[DFT-PBE] PdSeO4 in C2/c, No. 15, Ag_Pd, with 25% silver: total spin moment per cell = 1 Bohr magnetons, largest single-site spin moment (m_max) = 0.394 Bohr magnetons
[DFT-PBE] Al4P3As in Amm2, neutral Al-on-As antisite, 32-atom cell (remark: doubtful: the moment doesn't fit the electron count, so bands are partly filled on this k-mesh): total spin moment per cell = 1.332 Bohr magnetons, largest single-site spin moment (m_max) = 0.107 Bohr magnetons
[DFT-PBE] orthorhombic CoTe2, Ni_Co, with 12.5% nickel (remark: doubtful): total spin moment per cell = 0.014 Bohr magnetons
[AM05] Sc2YGaN4 in Pmmm, No. 47, V_Sc^0, 32-atom supercell (remark: doubtful: the moment doesn't fit the electron count, so bands are partly filled on this k-mesh): total spin moment per cell = 0.869 Bohr magnetons, largest single-site spin moment (m_max) = 0.091 Bohr magnetons
[DFT-PBEsol] CeCoSn in P4/nmm, No. 129, Bi_Sn, with 12.5% bismuth: total spin moment per cell = 9.121 Bohr magnetons, largest single-site spin moment (m_max) = 0.987 Bohr magnetons
[hybrid DFT (HSE06)] Ga2AlAs2Sb in Imm2, No. 44, V_Ga^0 (next to 4 As), 30-atom supercell (remark: doubtful): total spin moment per cell = 0.000 Bohr magnetons, largest single-site spin moment (m_max) = 0.000 Bohr magnetons
[DFT-PBEsol] coesite (SiO2) in C2/c, Sb substituting for Si (site 2 of 2), 1 in 8: total spin moment per cell = 1 Bohr magnetons, largest single-site spin moment (m_max) = 0.243 Bohr magnetons
[PBEsol+D3(BJ)] InGa3O6 in Cm, No. 8, P_O (site 6 of 6), 1/18 substitution: total spin moment per cell = 1 Bohr magnetons, largest single-site spin moment (m_max) = 0.283 Bohr magnetons
[RPBE] CdAl2O4 in I41/amd, No. 141, Cu_Cd, 1/4 substitution: total spin moment per cell = 1 Bohr magnetons, largest single-site spin moment (m_max) = 0.594 Bohr magnetons
[DFT-PBEsol] MgTiGeO5 in Amm2, No. 38, Ag_Mg (site 2 of 2), 1/6 substitution (remark: doubtful): total spin moment per cell = 1 Bohr magnetons, largest single-site spin moment (m_max) = 0.404 Bohr magnetons
[DFT-PBE] 6H-SiC, N_C (site 2 of 3), 1/24 substitution (remark: doubtful): total spin moment per cell = 0.202 Bohr magnetons, largest single-site spin moment (m_max) = 0.008 Bohr magnetons
[r2SCAN+D4] MgCd2Zn3O6 in Cm, No. 8, V_Cd^0 (site 1 of 2), 36-atom supercell: total spin moment per cell = 2 Bohr magnetons, largest single-site spin moment (m_max) = 0.370 Bohr magnetons
[PBE+D3(BJ)] Se in P3121, No. 152, V_Se^0, 27-atom supercell (remark: doubtful: the moment doesn't fit the electron count, so bands are partly filled on this k-mesh): total spin moment per cell = 0.520 Bohr magnetons, largest single-site spin moment (m_max) = 0.085 Bohr magnetons
[DFT-PBEsol] Na2SrCdSb2 in Pmc21, No. 26, V_Sb^0 (next to 2 Cd, 6 Na and 1 Sr), 24-atom supercell (remark: doubtful): total spin moment per cell = 0.332 Bohr magnetons, largest single-site spin moment (m_max) = 0.024 Bohr magnetons
[DFT-PBEsol] CdBr2, V_Cd^0 in a sheet, 36-atom supercell: total spin moment per cell = 2 Bohr magnetons, largest single-site spin moment (m_max) = 0.233 Bohr magnetons
[DFT-PBEsol] Cu2InAlO4 in R-3m, No. 166, V_Al^0, 32-atom supercell: total spin moment per cell = 2.999 Bohr magnetons, largest single-site spin moment (m_max) = 0.226 Bohr magnetons